Simulation summary

Crystal, Space group, Method, Result
Tl3La2ScSe6, C2/m, r2SCAN+rVV10, nearest neighbours (Sc–Se) 2.75 Å; nearest neighbours (La–Se) 2.99 Å; nearest neighbours (Tl–Se) 3.25 Å
SrGa2O4, P21, r2SCAN shifted to the HSE06 gap, onset of direct absorption at 1 per μm 4.86 eV; computed onset above band gap 0.05 eV; onset of direct absorption at 10 per μm 5.49 eV; direct absorption at 589 nm 0.00 per μm; efficiency of an ideal solar cell 0.5 μm thick by direct absorption 0.0 %
monoclinic ScPtF7, P21/c, r2SCAN shifted to the HSE06 gap, refractive index at 589 nm (along b) 1.71; refractive index at 589 nm (at 10° from c) 1.72; refractive index at 589 nm (nearly perpendicular to the bc plane) 1.73
orthorhombic CuScGe, Pnma, DFT (r2SCAN), resistivity times mean free path along worst axis 102 ×10⁻¹⁶ Ω m²
monoclinic Ti6CP2, C2/m, DFT (r2SCAN), resistivity times mean free path along worst axis 29.8 ×10⁻¹⁶ Ω m²
orthorhombic HgK2Br2Cl2, Pbam, r2SCAN + SOC, valence split off energy 0.12 eV; valence spin splitting 0.00 meV; valence spin splitting coefficient α 0.00 eV Å; conduction spin splitting 0.00 meV; conduction spin splitting coefficient α 0.00 eV Å
monoclinic Sr2CuO6H6, P21/c, r2SCAN shifted to the HSE06 gap, refractive index at 589 nm (at 19° from a) 1.67; refractive index at 589 nm (along b) 1.68; refractive index at 589 nm (at 15° from c) 1.70
monoclinic FeBiTl2O6, C2/c, r2SCAN+U, energy above hull 126 meV/atom; density 8.47 g/cm³; formation energy with spin-orbit coupling -1.022 eV/atom
NbWS4, Pm, r2SCAN+rVV10, resistivity times mean free path along worst axis 891 ×10⁻¹⁶ Ω m²
As2Te2Se, R-3m, r2SCAN+rVV10, elastic constant (C11) 106 GPa; elastic constant (C12) 21.7 GPa; elastic constant (C13) 17.8 GPa; elastic constant (C33) 36.2 GPa; elastic constant (C44) 15.0 GPa; elastic constant (C14) -8.1 GPa
Sr6CaMn4O13, P21, r2SCAN+U, hole mass (at 2° from c) 13 m_e
tetragonal FeUAs2, P4/nmm, DFT (r2SCAN), net moment 0.00 μB per atom
rhombohedral Ga4PtNi3, R3, DFT (r2SCAN), plasma frequency 3.10 eV; rms Fermi velocity 4.06 ×10⁵ m/s; resistivity times mean free path 21.6 ×10⁻¹⁶ Ω m²; lowest plasma frequency 3.08 eV; highest plasma frequency 3.14 eV; resistivity times mean free path along best axis 21.2 ×10⁻¹⁶ Ω m²
triclinic C18H34N4NiO14, P-1, r2SCAN+rVV10, mean electron mass 10.00 electron masses
orthorhombic SnAs2Se4, Cmcm, DFT (r2SCAN), field gradient Vzz (Sn) 24.6 ×10²¹ V/m²; field gradient's asymmetry (Sn) 0.45; field gradient Vzz (As) -2.80 ×10²¹ V/m²; field gradient's asymmetry (As) 0.17; quadrupole coupling size (As) 21.1 MHz; highest NQR line (As) 10.6 MHz
monoclinic C2H8N8O6Sr, C2/c, r2SCAN+rVV10 shifted to the HSE06 gap, refractive index at long wavelengths 1.70; electronic permittivity 2.91; refractive index at 589 nm 1.74; birefringence at long wavelengths 0.231; birefringence at 589 nm 0.257; Abbe number 25
monoclinic Cs2BiC2O6, C2/m, DFT (r2SCAN), "sizes of spin moments (with spin-orbit coupling, Bi) 0.17 μB"
RbKGeS3, C2/m, r2SCAN+rVV10, electron density of states mass 1.1 m_e; effective density of conduction states at 300 K 2.9e+19 per cm³; distance to the next conduction band 0.85 eV; hole mass 3.2 m_e; hole density of states mass 4.1 m_e; effective density of valence states at 300 K 2.1e+20 per cm³
Ti3V5O16, Cm, r2SCAN+U, electron density of states mass 6.6 m_e; effective density of conduction states at 300 K 4.3e+20 per cm³; distance to the next conduction band of its spin 0.10 eV; distance to the conduction bottom of the other spin 0.71 eV; hole mass 7.8 m_e; hole density of states mass 9.7 m_e
orthorhombic Sr3GeSe4, Pmn21, r2SCAN+rVV10, bulk over shear modulus 1.88; longitudinal sound speed 3.93 km/s; transverse sound speed 2.19 km/s; mean sound speed 2.44 km/s; Debye temperature 235 K; minimum lattice thermal conductivity 0.49 W/(m K)
Na2Tl2P2S6, C2/m, r2SCAN + SOC, valence spin splitting 0.00 meV; valence spin splitting coefficient α 0.00 eV Å; conduction spin splitting 0.00 meV; conduction spin splitting coefficient α 0.00 eV Å
hexagonal Sn6Fe6Mg, P6/mmm, DFT (r2SCAN), permittivity at 633 nm (ε1) 6.1; permittivity at 633 nm (ε2) 23
Rb2NaTlBr6, P21/c, r2SCAN+rVV10, "electrons per atom (filled shells, Rb 4p) 6.0; band centre from the valence band top (filled shells, Rb 4p) -8.77 eV; electrons per atom (filled shells, Tl 6s) 1.1; band centre from the valence band top (filled shells, Tl 6s) -5.32 eV; electrons per atom (filled shells, Tl 6p) 1.4; electrons per atom (filled shells, Br 4p) 5.5"
trigonal W2FeTlO8, P-3m1, r2SCAN+U, net moment 0.00 μB per atom